Calculated properties

When the metathesis reaction ZnCl₂ + BH₃ → ZnHCl + BH₂Cl in the gas phase is calculated with ωB97X-D3(BJ), the ΔS of reaction at 1 bar and 298 K is 16.6 J/(mol K) and the ΔZPE of reaction is 0.1 kJ mol⁻¹.
When the gas-phase reaction C6H5NH2 + SiF(OSiH3)3 → HF + Si(OSiH3)3(NHC6H5) (second reactant: a molecular model of a fluoride; surface modeled: silica) is calculated with ωB97X-D3(BJ), the ΔS of reaction at 1 bar and 298 K is -39.1 J/(mol K) and the ΔZPE of reaction is -7.3 kJ mol⁻¹.